Task: estimate the WC result for the Cu3SbSe4(100) surface (I-42m) (8.4 Å thin film) (remark: doubtful: it includes the strain energy of another functional's geometry).
Answer: specific surface energy 0.7 J m⁻²

Task: estimate the GGA-PBEsol result for a (111) slab of Mn (manganese) (Fm-3m) (14.2 Å thin film) (remark: doubtful: it includes the strain energy of another functional's geometry).
Answer: specific surface energy 2.9 J m⁻²

Task: estimate the WC result for the (001) surface of MnP-type NiSi (Pnma) (8.4 Å film) (remark: doubtful: it includes the strain energy of another functional's geometry).
Answer: specific surface energy 2.2 J m⁻²

Task: estimate the GGA-PBE result for the Sn2Ge2C(010) surface (Cm) (5.9 Å thin film).
Answer: specific surface energy 0.3 J m⁻²

Task: estimate the r2SCAN+D3(BJ) result for the ordered Sc0.8In0.2N(100) surface (C2/m) (4.6 Å thin film).
Answer: specific surface energy 3.8 J m⁻²

Q: What does revPBE give for the Pd2Au(001) surface (Cmcm) (7.9 Å thin film) (remark: doubtful: it includes the strain energy of another functional's geometry)?
A: The specific surface energy is 1.2 J m⁻².

Q: What does GGA-PBE give for the (110) surface of orthorhombic CrVO4 (Cmcm) (4.6 Å film)?
A: The specific surface energy is 0.5 J m⁻².

Task: estimate the GGA-PBE result for the PtAu(110) surface (P4/mmm) (6.0 Å thin film).
Answer: specific surface energy 1.3 J m⁻²

Q: What does PET-OMat-S (machine-learned potential) give for the Ir3Rh(010) surface (C2/m) (6.8 Å thin film)?
A: The specific surface energy is 2.7 J m⁻².

Q: What does GGA-PBE give for the hcp iridium(10-10) surface (P6_3/mmc) (11.9 Å thin film)?
A: The specific surface energy is 2.3 J m⁻².

Q: What does GGA-PBEsol give for the (010) surface of WMoSi4 (Cmmm) (7.8 Å film)?
A: The specific surface energy is 2.7 J m⁻².

Task: estimate the MACE-MPA-0 (machine-learned potential) result for the CoNiSi2(010) surface (Pmc2_1) (11.5 Å thin film).
Answer: specific surface energy 3.0 J m⁻²

Task: estimate the DFT-LDA result for the Heusler Ru2TiSn(110) surface (Fm-3m) (4.4 Å thin film) (remark: doubtful: it includes the strain energy of another functional's geometry).
Answer: specific surface energy 2.3 J m⁻²

Task: estimate the GGA-PBE result for a (001) slab of ZrGeO4 (zirconium germanate) (I4_1/a) (7.9 Å thin film) (remark: doubtful: it includes the strain energy of another functional's geometry).
Answer: specific surface energy 0.8 J m⁻²

Task: estimate the GGA-PBEsol result for the ordered Hf0.5Zr0.5Al3(100) surface (I4mm) (9.9 Å thin film).
Answer: specific surface energy 1.9 J m⁻²

Task: estimate the SevenNet-l3i5 (machine-learned potential) result for the rock-salt titanium nitride(001) surface (Fm-3m) (14.7 Å thin film).
Answer: specific surface energy 1.6 J m⁻²

Task: estimate the PBE+D4 result for the ordered Cd0.5Zn0.5O(11-20) surface (P3m1) (6.9 Å thin film) (remark: doubtful: it includes the strain energy of another functional's geometry).
Answer: specific surface energy 0.9 J m⁻²

Q: What does r²SCAN give for the V2TaMoC4(010) surface (C2/m) (6.0 Å thin film)?
A: The specific surface energy is 3.0 J m⁻².

Q: What does SevenNet-0 (machine-learned potential) give for the alpha-cesium chloride(110) surface (Pm-3m) (5.8 Å thin film)?
A: The specific surface energy is 0.1 J m⁻².

Q: What does BLYP give for a (11-20) slab of GeS (germanium monosulfide) (R3m) (5.6 Å thin film) (remark: doubtful: it includes the strain energy of another functional's geometry)?
A: The specific surface energy is 0.1 J m⁻².

Q: What does PET-MAD-S 1.6 (machine-learned potential) give for the ThAg2(11-20) surface (P6/mmm) (9.6 Å thin film)?
A: The specific surface energy is 1.3 J m⁻².

Task: estimate the DFT-LDA result for the ordered PtGe0.5Si0.5(100) surface (Pmn2_1) (7.3 Å thin film) (remark: doubtful: it includes the strain energy of another functional's geometry).
Answer: specific surface energy 1.6 J m⁻²

Task: estimate the RPBE result for the ordered In0.2Ga0.8Sb(11-20) surface (R3m) (8.8 Å thin film) (remark: doubtful: it includes the strain energy of another functional's geometry).
Answer: specific surface energy 0.3 J m⁻²

Q: What does PET-OMat-S (machine-learned potential) give for the (100) surface of TaSiAs (P4/nmm) (5.2 Å film)?
A: The specific surface energy is 1.9 J m⁻².

Task: estimate the MACE-MPA-0 (machine-learned potential) result for a (11-20) slab of MgSnN2 (magnesium tin nitride) (R3m) (6.7 Å thin film).
Answer: specific surface energy 1.4 J m⁻²

Q: What does GGA-PBEsol give for the ordered Ca0.5Sr0.5F2(11-20) surface (R-3m) (7.9 Å thin film)?
A: The specific surface energy is 0.6 J m⁻².

Q: What does GGA-PBEsol give for the (001) surface of CoPtSi2 (P21) (4.8 Å film) (remark: doubtful: it includes the strain energy of another functional's geometry)?
A: The specific surface energy is 1.2 J m⁻².

Q: What does SevenNet-0 (machine-learned potential) give for the (100) surface of ZrTiO4 (C2/m) (18.2 Å film)?
A: The specific surface energy is 0.8 J m⁻².

Task: estimate the GGA-PBEsol result for the ordered CoGe0.5Si0.5(001) surface (P2_1) (4.6 Å thin film) (remark: doubtful: it includes the strain energy of another functional's geometry).
Answer: specific surface energy 2.2 J m⁻²

Task: estimate the MACE-MPA-0 (machine-learned potential) result for the (010) surface of Na2Te (Pnma) (7.2 Å film).
Answer: specific surface energy 0.3 J m⁻²

Q: What does RPBE give for the (100) surface of MnP (Pnma) (7.7 Å film) (remark: doubtful: it includes the strain energy of another functional's geometry)?
A: The specific surface energy is 2.2 J m⁻².

Q: What does GGA-PBE give for the TaWMo(100) surface (I4mm) (6.4 Å thin film) (remark: doubtful: it includes the strain energy of another functional's geometry)?
A: The specific surface energy is 3.7 J m⁻².